* amorphous Ga-Zn mixed oxide with a molar Ga-to-Zn ratio of 1:2, O atom (bonded to 1 Ga and 3 Zn; 3.36 Å from the defect) at interstitial H (charge -1; as a hydroxyl; nearest metals Ga at 2.5 Å, Zn at 2.6 Å, Zn at 2.7 Å, Zn at 2.8 Å and Ga at 2.8 Å): HSE06 on r²SCAN geometries (remark: such values missed their lab check; a learned potential made the glass; metals trap two of the electrons, and in HSE06 such forms are almost never as stable as charge +1) oxygen-17 quadrupolar coupling C_Q 3.32 MHz
* amorphous In-Ga mixed oxide with a molar In-to-Ga ratio of 1:1, O atom (bonded to 1 In and 2 Ga at 1.89 to 2.17 Å), defect-free, melt-quenched sample 6: HSE06 on r²SCAN geometries (remark: such values missed their lab check; a learned potential made the glass) oxygen-17 quadrupolar coupling C_Q 4.26 MHz
* amorphous In-Ga-Zn oxide (In:Ga:Zn = 1:3:2), O atom (bonded to 1 In and 2 Ga at 1.83 to 2.09 Å), defect-free, quenched sample 6: HSE06 on r²SCAN geometries (remark: such values missed their lab check; a learned potential made the glass) oxygen-17 quadrupolar coupling C_Q 5.49 MHz
* amorphous In-Zn mixed oxide with a molar In-to-Zn ratio of 1:1, O atom (bonded to 3 In and 1 Zn; 3.03 Å from the defect) at an O vacancy holding two H (charge +2; as one H on metal and a hydroxyl; the missing O was bonded to 3 In; nearest metals In at 1.9 Å, In at 2.3 Å, In at 2.7 Å, Zn at 3.3 Å and Zn at 3.4 Å): HSE06 on r²SCAN geometries (remark: such values missed their lab check; a learned potential made the glass; includes a lasting rearrangement of the glass) oxygen-17 quadrupolar coupling C_Q 1.66 MHz
* amorphous In2O3 (a-In2O3), O atom (bonded to 3 In; 3.99 Å from the defect) at an O vacancy holding one H (charge +1; as H on metal; the missing O was bonded to 4 In; nearest metals In at 2.0 Å, In at 2.1 Å, In at 2.2 Å, In at 2.9 Å and In at 3.5 Å): HSE06 on r²SCAN geometries (remark: such values missed their lab check; a learned potential made the glass) oxygen-17 quadrupolar coupling C_Q 5.14 MHz
* amorphous mixed oxide of indium, gallium and zinc in the atomic proportions 3:2:1, O atom (bonded to 2 In and 1 Ga at 1.88 to 2.26 Å), defect-free, melt-quenched sample 5: r2SCAN (remark: such values missed their lab check; a learned potential made the glass) oxygen-17 quadrupolar coupling C_Q 4.59 MHz, EFG tensor asymmetry 0.83
* amorphous Ga-Zn mixed oxide with a molar Ga-to-Zn ratio of 2:1, O atom (bonded to 2 Ga and 1 Zn at 1.82 to 2.03 Å), defect-free, melt-quenched sample 7: HSE06 on r²SCAN geometries (remark: such values missed their lab check; a learned potential made the glass) oxygen-17 quadrupolar coupling C_Q 5.60 MHz
* amorphous mixed oxide of indium, gallium and zinc in the atomic proportions 10:1:1, O atom (bonded to 3 In and 1 Ga; 3.01 Å from the defect) at interstitial H (charge -1; as a hydroxyl; nearest metals Ga at 2.4 Å, In at 2.6 Å, In at 2.7 Å, In at 2.7 Å and In at 3.2 Å): HSE06 on r²SCAN geometries (remark: such values missed their lab check; a learned potential made the glass; metals trap two of the electrons, and in HSE06 such forms are almost never as stable as charge +1; includes a lasting rearrangement of the glass) oxygen-17 quadrupolar coupling C_Q -4.13 MHz
* amorphous mixed oxide of indium, gallium and zinc in the atomic proportions 2:1:3, O atom (bonded to 3 In and 1 Zn; 3.24 Å from the defect) at interstitial H (charge -1; as H on metal; nearest metals Zn at 1.9 Å, In at 1.9 Å, Zn at 2.1 Å, Zn at 2.2 Å and In at 3.4 Å): r2SCAN (remark: such values missed their lab check; a learned potential made the glass; usually not the lowest form at this charge; includes a lasting rearrangement of the glass) oxygen-17 quadrupolar coupling C_Q -0.98 MHz, EFG tensor asymmetry 0.77
* amorphous In-Ga mixed oxide with a molar In-to-Ga ratio of 3:1, O atom (bonded to 1 In and 2 Ga at 1.82 to 2.29 Å), defect-free, melt-quenched sample 5: r2SCAN (remark: such values missed their lab check; a learned potential made the glass) oxygen-17 quadrupolar coupling C_Q 4.32 MHz, EFG tensor asymmetry 0.70
* amorphous In-Zn oxide (In:Zn = 1:2), O atom (bonded to 1 In and 3 Zn; 2.54 Å from the defect) at an O vacancy with one H 2.6 Å away (charge -1; as H on metal; the missing O was bonded to 2 In and 1 Zn; the metals nearest to the vacant site are Zn at 1.7 Å, In at 1.7 Å, In at 1.9 Å, In at 3.2 Å and Zn at 3.7 Å): r2SCAN (remark: such values missed their lab check; a learned potential made the glass; metals trap two of the electrons, and in HSE06 such forms are almost never as stable as charge +1) oxygen-17 quadrupolar coupling C_Q 1.24 MHz, EFG tensor asymmetry 0.11
* amorphous In-Ga-Zn oxide (In:Ga:Zn = 1:2:1), O atom (bonded to 3 Ga at 1.87 to 1.89 Å), defect-free, quenched sample 6: r2SCAN (remark: such values missed their lab check; a learned potential made the glass) oxygen-17 quadrupolar coupling C_Q 6.32 MHz, EFG tensor asymmetry 0.18
* amorphous mixed oxide of indium, gallium and zinc in the atomic proportions 3:1:2, O atom (bonded to 1 In, 1 Ga and 2 Zn; 3.44 Å from the defect) at an O vacancy (charge 0; the missing O was bonded to 3 In and 1 Ga; nearest metals In at 1.9 Å, In at 2.1 Å, In at 2.3 Å, Ga at 2.9 Å and Zn at 3.3 Å): LAK on r²SCAN geometries (remark: such values missed their lab check; a learned potential made the glass) oxygen-17 quadrupolar coupling C_Q -3.34 MHz
* amorphous mixed oxide of indium, gallium and zinc in the atomic proportions 2:3:1, O atom (bonded to 2 Ga and 1 Zn; 1.70 Å from the defect) at interstitial H (charge +1; as a hydroxyl; nearest metals Ga at 2.6 Å, Ga at 2.6 Å, In at 2.7 Å, Zn at 2.8 Å and Ga at 2.8 Å): r2SCAN (remark: such values missed their lab check; a learned potential made the glass; includes a lasting rearrangement of the glass) oxygen-17 quadrupolar coupling C_Q 3.71 MHz, EFG tensor asymmetry 0.37
* amorphous In-Ga mixed oxide with a molar In-to-Ga ratio of 1:5, O atom (bonded to 4 Ga; 2.84 Å from the defect) at an O vacancy holding one H (charge -1; as H on metal; the missing O was bonded to 1 In and 2 Ga; nearest metals Ga at 1.4 Å, Ga at 1.6 Å, In at 2.4 Å, Ga at 2.9 Å and Ga at 3.4 Å): HSE06 on r²SCAN geometries (remark: such values missed their lab check; a learned potential made the glass; metals trap two of the electrons, and in HSE06 such forms are almost never as stable as charge +1) oxygen-17 quadrupolar coupling C_Q 2.07 MHz
* amorphous In-Ga mixed oxide with a molar In-to-Ga ratio of 1:2, O atom (bonded to 2 In and 1 Ga; 2.82 Å from the defect) at an O vacancy holding one H (charge +1; as H on metal; the missing O was bonded to 1 In and 2 Ga; nearest metals Ga at 1.7 Å, In at 2.0 Å, Ga at 2.6 Å, Ga at 3.3 Å and In at 3.4 Å): LAK on r²SCAN geometries (remark: such values missed their lab check; a learned potential made the glass) oxygen-17 quadrupolar coupling C_Q 5.05 MHz
* amorphous mixed oxide of indium, gallium and zinc in the atomic proportions 2:1:1, O atom (bonded to 1 In, 1 Ga and 1 Zn; 3.79 Å from the defect) at an O vacancy (charge +2; the missing O was bonded to 3 In and 1 Zn; nearest metals In at 2.2 Å, In at 2.4 Å, In at 2.4 Å, Zn at 2.9 Å and Ga at 3.5 Å): r2SCAN (remark: such values missed their lab check; a learned potential made the glass; includes a lasting rearrangement of the glass) oxygen-17 quadrupolar coupling C_Q 4.44 MHz, EFG tensor asymmetry 0.61
* amorphous In-Zn mixed oxide with a molar In-to-Zn ratio of 2:1, O atom (bonded to 3 In; 3.74 Å from the defect) at interstitial H (charge +1; as a hydroxyl; nearest metals Zn at 2.4 Å, In at 2.6 Å, In at 2.7 Å, In at 2.7 Å and Zn at 3.0 Å): r2SCAN (remark: such values missed their lab check; a learned potential made the glass; includes a lasting rearrangement of the glass) oxygen-17 quadrupolar coupling C_Q 5.05 MHz, EFG tensor asymmetry 0.20
* amorphous mixed oxide of indium, gallium and zinc in the atomic proportions 1:4:1, O atom (bonded to 2 Ga and 1 Zn at 1.87 to 1.96 Å), defect-free, melt-quenched sample 7: HSE06 on r²SCAN geometries (remark: such values missed their lab check; a learned potential made the glass) oxygen-17 quadrupolar coupling C_Q 2.88 MHz
* amorphous Ga2O3, O atom (neighbours Ga at 1.82 Å (which has 4 O), Ga at 1.83 Å (4 O), Ga at 2.18 Å (5 O); 2.43 Å from the defect) at an O vacancy (charge +2; the missing O was bonded to 3 Ga; nearest metals Ga at 1.9 Å, Ga at 2.1 Å, Ga at 2.4 Å, Ga at 3.5 Å and Ga at 3.5 Å): LAK on r²SCAN geometries (remark: such values missed their lab check; a learned potential made the glass) oxygen-17 quadrupolar coupling C_Q 6.51 MHz, EFG tensor asymmetry 0.08
* amorphous phase of InGaZnO4 (270 K/ps quench), O atom (bonded to 1 In and 3 Zn; 3.78 Å from the defect) at two interstitial H from a split H2 (charge 0; as one H on metal and a hydroxyl; the metals nearest to either H are Zn at 1.7 Å, In at 2.1 Å, Zn at 2.5 Å, Zn at 2.5 Å and In at 2.7 Å): r2SCAN (remark: such values missed their lab check; a learned potential made the glass) oxygen-17 quadrupolar coupling C_Q 2.63 MHz, EFG tensor asymmetry 0.77
* amorphous mixed oxide of indium, gallium and zinc in the atomic proportions 5:1:6, O atom (bonded to 2 In and 2 Zn at 2.01 to 2.18 Å), defect-free, melt-quenched sample 7: HSE06 on r²SCAN geometries (remark: such values missed their lab check; a learned potential made the glass) oxygen-17 quadrupolar coupling C_Q -2.70 MHz
* amorphous In-Zn oxide (In:Zn = 1:5), O atom (bonded to 1 In and 4 Zn; 3.97 Å from the defect) at interstitial H (charge +1; as a hydroxyl; nearest metals Zn at 2.2 Å, Zn at 2.4 Å, Zn at 2.5 Å, Zn at 2.6 Å and Zn at 3.0 Å): LAK on r²SCAN geometries (remark: such values missed their lab check; a learned potential made the glass; includes a lasting rearrangement of the glass) oxygen-17 quadrupolar coupling C_Q -2.18 MHz
* amorphous Ga-Zn oxide (Ga:Zn = 1:1), O atom (bonded to 2 Ga and 2 Zn; 3.04 Å from the defect) at interstitial H (charge -1; as H on metal; nearest metals Zn at 1.6 Å, Zn at 1.8 Å, Ga at 3.1 Å, Ga at 3.1 Å and Zn at 3.3 Å): LAK on r²SCAN geometries (remark: such values missed their lab check; a learned potential made the glass; usually not the lowest form at this charge) oxygen-17 quadrupolar coupling C_Q -2.77 MHz